Computed values

Crystal & Space group & System & Functional & Remark & Result \\
\hline
Si-for-Al substitution at the coincidence-site-lattice interface of Al3Sc(111) with O-terminated α-quartz SiO2(0001) & - & substituting on the most compressed Al site, one solute atom per 0.87 nm², matched at 3:4 surface cells, rotated by 30°, SiO2 strained by 1.7% and 1.7% & r2SCAN & not checked against measurements; an idealized interface, with no sites tried inside the SiO2; the partner has distorted; a lower structure may exist; the solute relaxes over 1 Å off that site & energy of the segregated solute minus that of the solute on a substitutional site in bulk Al3Sc -0.60 eV \\
CHF3 on fluorinated monoclinic HfO2(-111) with 18.3 F/nm² & - & coverage 0.76 per nm², intact & HSE06-D3//r2SCAN+rVV10 & not checked against measurements; the surface is metastable, as it has a lower form & energy of adsorption, negative when adsorption is favorable -0.28 eV \\
Al/1H-NbS2 monolayer with one upper-face S monovacancy (one Al atom, no substrate) & - & where it lands from below & rev-vdW-DF2 & - & q_Bader(Al) 1.24 e; atomic moment of aluminum by Hirshfeld analysis 0.00 μB; net spin moment 0 μB; shortest Al–S distance d_min 2.44 angstrom; shortest Al–Nb distance d_min 3.12 angstrom \\
near-interface oxygen vacancy in a-SiO2/a-InGaZnO4 & - & 1.3 Å into the amorphous InGaZnO4 from interface 1 & HSE06 & one site in one model; a metastable level; the glass itself may hold the carrier; this method missed its lab check & Et − Ev (+1/0), a-InGaZnO4 2.14 eV \\
the gas-phase dissociation Ge(CH2Ph)Cl3 → GeCl3 + CH2Ph & - & - & ωB97M-V//ωB97X-D3(BJ) & not checked against measurements & energy required to break the bond at T = 0 K 2.85 eV \\
w-indium nitride & - & Cl_N center, with the pure elements as reservoirs & HSE06 & an unsure finite-size correction; not checked against measurements & ΔHf (EF = E_VBM + Eg/2) -2.42 eV; equilibrium charge state for a mid-gap Fermi level 2 e; E_form at the VBM (q = +2) -3.10 eV \\
the gas-phase reaction TiCp2(NEt2)2 → TiCp2(NEt2) + NEt2 & - & - & a collision-limit estimate on r2SCAN-D4//PBE0-D3(BJ) & not checked against measurements & upper-limit estimate of log10(k∞ / s⁻¹) at T = 200 °C 3.3; upper-limit estimate of log10(k∞ / s⁻¹) at T = 300 °C 6.4; upper-limit estimate of log10(k∞ / s⁻¹) at T = 400 °C 8.5 \\
single indium atom on free-standing graphene with a C monovacancy under a 6% biaxial tensile strain & - & - & rev-vdW-DF2 on r2SCAN+rVV10 geometries & not checked against measurements & energy barrier for passing through the monolayer from the landing site 0.54 eV \\
CHOH(ads) on Ir(211) & - & - & rev-vdW-DF2 & - & Bader charge on the adsorbate (net) -0.08 e; ΔΦ upon adsorption (1 adsorbate per 1.09 nm²) -0.02 eV; ω_max of the adsorbate (harmonic) 3346 cm^-1 \\
gas-phase ion-pair formation e⁻ + SnMe3(OAc) → SnMe3⁺ + OAc⁻ + e⁻ & - & - & r2SCAN-D4//ωB97X-D3(BJ) & not checked against measurements & thermochemical threshold at 0 K 7.30 eV \\
Ru (ruthenium) & #194 & free-standing [2-1-10] nanowire (d = 0.8 nm), 10 atoms per repeat & RPBE on rescaled r2SCAN geometries & functionals differ widely on its moments & maximum atomic magnetic moment 0.00 μB \\
a free-standing (010) film of 6 cation layers cut from polar orthorhombic (Pca21) Hf0.5Zr0.5O2 & - & polar axis c, Hf and Zr in alternate planes, with 1 HF taken up on each face per 27 Å² cell & HSE06 on r2SCAN+rVV10 geometries & not checked against measurements; sensitive to the arrangement of H; the k-mesh can miss a band edge & bulk-referenced electron affinity (average of the two surfaces) 3.41 eV \\